Crystal	System	Theory	Remark	Total electron-impact ionization cross section at 50 eV [Å²]	Total electron-impact ionization cross section at 70 eV [Å²]	Total electron-impact ionization cross section at 100 eV [Å²]	Total electron-impact ionization cross section at 200 eV [Å²]	Total electron-impact ionization cross section at 500 eV [Å²]	Total electron-impact ionization cross section at 1000 eV [Å²]
gaseous ZnCl(NEt2)	name: chloro(diethylamido)zinc	binary-encounter-Bethe (BEB) theory on Hartree-Fock orbitals with an ωB97M-V threshold	not checked against measurements	17.0	18.2	17.9	14.6	8.86	5.49